First-principles data

compound & system & theory & remark & result \\
\hline
the gas-phase dissociative electron attachment e⁻ + AlPhCl → AlPh + Cl⁻ & - & ωB97M-V//ωB97X-D3(BJ) & not checked against measurements & 0 K thermochemical threshold energy -0.10 eV \\
the gas-phase dissociation SnMe3(OMe) → SnMe2(OMe) + CH3 & - & PBE0-D3(BJ)//ωB97X-D3(BJ) & not checked against measurements & dissociation energy at 0 K 2.83 eV \\
Ge(100)-(2×1), with one H on each dimer atom & etch step (*Ge)2(*GeH)GeH + H2O(g) → (*Ge)2GeH(OH) + *GeH2 (H2O breaking the Ge-Ge dimer bond), 1.28 nm² cell & r2SCAN+rVV10 & - & ΔE$_{ZPE}$, adsorbed reactant to TS -0.02 eV; zero-point vibrational energy (ZPVE) contribution to the transition state energy relative to isolated reactants 0.04 eV; ΔZPE for reactant adsorption 0.06 eV; zero-point energy difference, product minus isolated reactants -0.02 eV \\
interstitial H in amorphous In-Ga oxide (In:Ga = 1:2) & - & hybrid DFT (HSE06) & a learned potential made the glass; not checked against measurements; the RPA puts such levels lower in energy & inter-sample SD of the (+1/-1) defect transition level from each charge state's minimum-energy site (non-hydride configurations excluded at q = -1) 0.09 eV; standard deviation over samples of the +1/-1 transition level, between each charge's most stable site 0.10 eV \\
•N≡Ga3 center near the SiO$_{2}$ interface with polar GaN surfaces & 0.8 Å into the GaN from interface 2, the N face, (000-1), of GaN against SiO2, total charge 0, reaction: N• + H2 → N-H + H & DFT (r2SCAN) & one path at one site in one model; not checked against measurements & reverse activation energy 0.65 eV \\
(100)-(2×1) Si$_{0.5}$Ge$_{0.5}$ with one F on each dimer atom & etch step F2(g) → F (on a further Si) + F (on its neighbour Ge and a further Si), with the surface's Ge-Si parted (the first reaction of F2 near the Ge-Ge back bond of (*Ge)GeF3; once the site has reacted with 2 F2), surface area of 1.22 nm² per cell & HSE06-D3(BJ)//r2SCAN+rVV10 & not checked against measurements; one random arrangement of the alloy & initial-state adsorption energy E$_{ads}$ (negative values indicate binding) 0.02 eV; ΔE$_{rxn}$ (separated reactants → product) -5.51 eV \\
atomic N adsorbed on dried amorphous SiO2, with strained, exposed Si and 1.4 free OH per nm² & adsorbate density 0.69 nm^-2 & ωB97M-V//r2SCAN+rVV10 & the same calculation in r2SCAN+rVV10 missed its lab check; one small patch, and a learned potential made the glass; the surface is metastable, as it has a lower form; a bond of the surface opens & E$_{slab}$+ads − E$_{slab}$ − E$_{ads}$,free -1.64 eV; adsorption energy relative to ½ N$_{2}$ 3.37 eV \\
H_i defect in amorphous In-Zn oxide, cation ratio In:Zn = 5:1 & realization no. 4 of the 174-atom cell & DD-PBE0 + transition-state theory with r2SCAN prefactors & a learned potential made the glass; the activation energy is too high, to judge by measurements & log10 of the defect diffusivity in cm²/s, charge +1, 100 °C -19.3; log10 of the defect diffusivity in cm²/s, charge +1, 200 °C -15.6; log10 of the defect diffusivity in cm²/s, charge +1, 300 °C -13.2; log10 of the defect diffusivity in cm²/s, charge +1, 400 °C -11.5 \\